Simulation summary

The reaction C3H9Si* + H2O → C3H10OSi + H* at a full inhibitor layer of (dimethylamino)trimethylsilane (bound by SiMe3(NMe2) + H* → SiC3H9* + C2H7N; 0.7 per nm²) on methylated amorphous SiO2 (a model of SiOCH), with 2.8 Si-CH3 and 1.4 OH per nm² (1.45 nm² cell, gas at 10 Pa) was studied in transition-state theory on r²SCAN+rVV10 (remark: this method missed its lab check on layers' densities and losses; one patch of a glass that a learned potential made; the slab may have a lower form), where its Ea(from adsorbed state, 250 °C) in the Arrhenius rate law equals 1.40 eV, its log10(ν / s⁻¹) of the reaction out of the adsorbed state at 250 °C equals 9.8, its log k (base 10, k in s⁻¹) for the surface reaction from the adsorbed state at 250 °C equals -3.7, its log10(k_−1/s⁻¹) for the reverse step at 250 °C equals -3.1, its Arrhenius activation energy of the gaseous product's desorption step, 250 °C equals 0.79 eV and its log10(ν_des / s⁻¹) of the gaseous product at 250 °C equals 17.6.
Within transition-state theory on rev-vdW-DF2//r²SCAN+rVV10, the reaction N-H* + MoO2Cl2 → N-MoO2Cl* + HCl at a full inhibitor layer of butanoic acid (bound by nPrCOOH + NH2* → C4H7O2* + NH3; 4.3 per nm²), less one molecule per cell, on amorphous Si3N4 surface with 4.3 NH2 nm⁻² and 4.3 NH nm⁻² (1.16 nm² slab cell, gas phase at 10 Pa) (remark: not checked against measurements; its edge-sharing tetrahedra may be unusually reactive; one patch of a glass that a learned potential made; the slab has a lower form; with estimated vibrations) is found to have an Ea(from adsorbed state, 400 °C) in the Arrhenius rate law of 1.37 eV, a log k (base 10, k in s⁻¹) for the surface reaction from the adsorbed state at 400 °C of 3.0, a log10(k_−1/s⁻¹) for the reverse step at 400 °C of 10.9 and a log10 of the reactive uptake coefficient at 400 °C of -9.8.
Within transition-state theory on optB88-vdW//r²SCAN+rVV10, the reaction MoCl5 → MoCl4* + Cl* at a full inhibitor layer of p-toluidine (bound by toluidine → C7H8N* + ½ H2; 2.0 per nm²), less one molecule per cell, on clean tungsten (110) surface (1.48 nm² slab cell, gas phase at 10 Pa) (remark: not checked against measurements; from a constrained structure, not a true saddle; with estimated vibrations) is found to have an Ea(from adsorbed state, 400 °C) in the Arrhenius rate law of 0.20 eV, a log k (base 10, k in s⁻¹) for the surface reaction from the adsorbed state at 400 °C of 11.7 and a log10 of the forward turnover frequency in s⁻¹ at 400 °C, neglecting the reverse reaction of 4.1.
Within transition-state theory on rev-vdW-DF2//r²SCAN+rVV10, the reaction Hf(NMe2)4 → C8H23HfN4* + H* (by C-H scission; Hf(NMe2)4 = tetrakis(dimethylamido)hafnium) at a full inhibitor layer of C6H6 (bound by C6H6 → C6H6*; 2.5 per nm²), less one molecule per cell, on clean ruthenium (0001) surface (1.57 nm² slab cell, gas phase at 10 Pa) (remark: not checked against measurements; an unconfirmed saddle; the inhibitors move aside, over an unknown barrier; with estimated vibrations) is found to have an Ea(from adsorbed state, 250 °C) in the Arrhenius rate law of 0.55 eV, a log k (base 10, k in s⁻¹) for the surface reaction from the adsorbed state at 250 °C of 7.8 and a log10 of the reactive uptake coefficient at 250 °C of -8.5.
The reaction O-H* + Ta(NMe2)5 → O-Ta(NMe2)4* + HNMe2 (Ta(NMe2)5 = pentakis(dimethylamido)tantalum) on TiN(111), with a full layer of O in the places of the next N, and H on one O in three (0.93 nm² cell, gas at 10 Pa) was studied in transition-state theory on optB88-vdW//r²SCAN+rVV10 (remark: r2SCAN+rVV10 missed its lab check on sticking probabilities; from a constrained structure, not a true saddle; with estimated vibrations), where its Ea(from adsorbed state, 250 °C) in the Arrhenius rate law equals 1.45 eV, its log k (base 10, k in s⁻¹) for the surface reaction from the adsorbed state at 250 °C equals -4.7 and its log10 of the reactive uptake coefficient at 250 °C equals -12.0.
Within transition-state theory on ωB97M-V//r²SCAN+rVV10, the reaction O-H* + Ru(EtCp)2 → O-Ru(EtCp)* + EtCpH (Ru(EtCp)2 = bis(ethylcyclopentadienyl)ruthenium) at a full inhibitor layer of butanethiol (bound by BuSH + OH* → C4H9S* + H2O; 3.3 per nm²) on amorphous HfO2 surface with an OH density of 6.7 nm⁻² (1.19 nm² slab cell, gas phase at 10 Pa) (remark: not checked against measurements; from a constrained structure, not a true saddle; one patch of a glass that a learned potential made; with estimated vibrations) is found to have an Ea(from adsorbed state, 250 °C) in the Arrhenius rate law of 1.72 eV, a log k (base 10, k in s⁻¹) for the surface reaction from the adsorbed state at 250 °C of -4.1, a log10(k_−1/s⁻¹) for the reverse step at 250 °C of 10.1 and a log10 of the reactive uptake coefficient at 250 °C of -14.2.
The reaction O-H* + Mo(PhEt)2 → O-Mo(PhEt)(PhEt·H)* (Mo(PhEt)2 = bis(ethylbenzene)molybdenum) at a full inhibitor layer of (dimethylamino)trimethylsilane (bound by SiMe3(NMe2) + H* → SiC3H9* + C2H7N; 2.7 per nm²), less one molecule per cell, on amorphous Al2O3 with 7.2 OH per nm² (1.11 nm² cell, gas at 10 Pa) was studied in transition-state theory on r²SCAN+rVV10 (remark: not checked against measurements; crowded by its periodic images; one patch of a glass that a learned potential made; the slab has a lower form; with estimated vibrations), where its Ea(from adsorbed state, 250 °C) in the Arrhenius rate law equals 1.62 eV, its log10(ν / s⁻¹) of the reaction out of the adsorbed state at 250 °C equals 12.2, its log k (base 10, k in s⁻¹) for the surface reaction from the adsorbed state at 250 °C equals -3.3 and its log10 of the forward turnover frequency in s⁻¹ at 250 °C, neglecting the reverse reaction equals -9.6.
The reaction RuO4 → RuO3* + O* at a full inhibitor layer of ethanethiol (bound by EtSH → C2H5S* + ½ H2; 6.1 per nm²), less one molecule per cell, on clean copper (111) surface (1.48 nm² slab cell, gas phase at 10 Pa) was studied in transition-state theory on optB88-vdW//r²SCAN+rVV10 (remark: not checked against measurements; from a constrained structure, not a true saddle; with estimated vibrations), where its Ea(from adsorbed state, 250 °C) in the Arrhenius rate law equals 0.92 eV, its log k (base 10, k in s⁻¹) for the surface reaction from the adsorbed state at 250 °C equals 4.4, its log10(k_−1/s⁻¹) for the reverse step at 250 °C equals 11.6 and its log10 of the forward turnover frequency in s⁻¹ at 250 °C, neglecting the reverse reaction equals 4.0.